Computed values

Q: What does r2SCAN meta-GGA give for a neutral Ir-on-Ga antisite in Zr4IrGa (P4/mcc) (24-atom cell, from the pure elements)?
A: The defect formation enthalpy ΔHf is -0.48 eV.

Q: What does DFT (PBEsol) give for a neutral vacancy on the arsenic sublattice in RbNa5As2 (Immm) (32-atom supercell, elemental reference states)?
A: The defect formation enthalpy ΔHf is 1.92 eV.

Q: What does DFT (PBEsol) give for a neutral vacancy on the magnesium sublattice (site 3 of 3) in Mg3Cd5Te8 (Pm) (32-atom supercell, elemental reference states) (remark: doubtful)?
A: The defect formation enthalpy ΔHf is 3.68 eV.

Task: estimate the DFT (PBEsol) result for a neutral H interstitial in Mg8LaZn4 (I4/mmm) (52-atom cell, from the pure elements).
Answer: defect formation enthalpy ΔHf -0.34 eV

Q: What does PET-OMat-S (machine-learned potential) give for neutral helium in an interstitial position in AcZn2PN4 (I-42m) (32-atom supercell, elemental reference states)?
A: The defect formation enthalpy ΔHf is 1.76 eV.

Q: What does r2SCAN+rVV10 give for neutral copper on the silver site in silver copper sulfide (AgCuS) (Cmcm) (24-atom supercell, elemental reference states)?
A: The defect formation enthalpy ΔHf is 0.07 eV.

Task: estimate the PET-OMat-S (machine-learned potential) result for a neutral Sc-on-Al antisite in Sc4AgZn2Al (R-3m) (32-atom cell, from the pure elements).
Answer: defect formation enthalpy ΔHf 1.68 eV

Q: What does r2SCAN+D3(BJ)-ATM give for a neutral vacancy on the titanium sublattice in CuTiZrS4 (Imma) (28-atom supercell, elemental reference states)?
A: The defect formation enthalpy ΔHf is 4.09 eV.